Benchmark for RbH2PO4 (I-42d)

Lattice constant c. Calculations give 7.583 Å with RPBE, 7.267 Å with DFT-r2SCAN, 7.388 Å with DFT-PBE, 7.289 Å with PBE+D3, 7.262 Å with rVV10, 7.198 Å with r²SCAN+rVV10, 7.229 Å with r²SCAN+D4, 7.318 Å with AM05, 7.219 Å with vdW-DF3-opt2, 7.542 Å with revPBE, 7.22 Å with DFT-PBEsol, 7.332 Å with DFT-HSE06, 7.327 Å with PBE0 and 7.048 Å with DFT (LDA). In the lab it is 7.298 Å (H2_2), 7.315 Å (tetragonal (paraelectric, phase III), 298 K) and 7.296 Å (298 K).